| Compound | Space group | System | Functional | Result |
|---|---|---|---|---|
| NbRu6Al5 | Immm | (001) surface, 19.1 Å film | MACE-MPA-0 (machine-learned potential) | surface energy σ 2.19 J m-2 |
| HfPt$_2$S$_2$Se$_4$ | No. 156 | chlorine incorporated on the sulfur sublattice (ClS) (next to 3 Hf), 1 in every 8 substituted | PET-OMat-S+D3(BJ) (machine-learned potential) | ΔE$_{sub}$ -0.11 eV |
| Ga$_2$In$_5$Sn$_4$ | No. 12 | neutral tin vacancy (VSn) (8-fold site), simulation box of 33 atoms | r2SCAN | mean outward displacement of first-shell atoms from the defect site -0.381 Å; largest host-atom relaxation distance 1.426 Å |
| Ge$_3$SeTe$_2$ | No. 156 | (11$\bar{2}$0) surface, slab thickness = 4.1 Å | LDA | calculated band gap E$_g$ 0.81 eV |